DFT results

| formula | space group | case | functional | remark | result |
|---|---|---|---|---|---|
| pristine (-111) facet of m-HfO2 | - | surface O atom (bonded to 2 Hf, and to Si of the adsorbate; 0.1 Å above the adsorbate-free surface's top heavy atom) beside reacted Si2H6 (split into SiH3 (on O) and SiH3 (on Hf)), surface coverage 0.76 nm⁻² | r2SCAN+rVV10 | other products may be lower | distance from O to its nearest bonded Hf neighbour 2.13 angstrom; d_max(O–Hf) 2.22 angstrom; surface–adsorbate O–Si bond length 1.63 angstrom |
| rutile SnO2 | P42/mnm | Re on Sn's site | HSE | - | shortest Re–O separation, defect charge 0 2.03 angstrom; Δr(Re) from the lattice site, q = 0 0.00 angstrom |
| metallic rhodium (Rh) | Fm-3m | substitutional-interstitial Al-C pair (Al on the Rh site), supercell of 108 sites, pair distance 2.17 Å, 4 shared host neighbours, C with 5 neighbouring Rh | RPBE on rescaled r2SCAN geometries | not checked against measurements | binding energy Eb (positive values indicate an attractive interaction) -0.317 eV |
| antifluorite diiridium phosphide | - | structure optimized with r2SCAN | r2SCAN with spin–orbit coupling + Boltzmann transport with a constant relaxation time | the same calculation in r2SCAN missed its lab check on Hall coefficients for a constant mean free path; the lattice has imaginary phonons at 295 K in one or more functionals | ordinary Hall coefficient for ωcτ ≪ 1 at 295 K (RH < 0 for electrons) 1.46 ×10⁻¹⁰ m³/C |